When Y2MgSnC (P4/mmm) is calculated with r2SCAN, the field gradient Vzz (Y) is -22.0 ×10²¹ V/m², the field gradient's asymmetry (Y) is 0.06, the field gradient Vzz (Mg) is -4.69 ×10²¹ V/m², the field gradient's asymmetry (Mg) is 0.00, the quadrupole coupling size (Mg) is 22.6 MHz and the highest NQR line (Mg) is 6.78 MHz.
We ran r2SCAN+rVV10 on orthorhombic CsRbTlBi (Imm2) and found that its field gradient Vzz (Cs) is 7.71 ×10²¹ V/m², its field gradient's asymmetry (Cs) is 0.32, its quadrupole coupling size (Cs) is 0.639 MHz, its highest NQR line (Cs) is 0.136 MHz, its field gradient Vzz (Rb) is -1.19 ×10²¹ V/m² and its field gradient's asymmetry (Rb) is 0.20.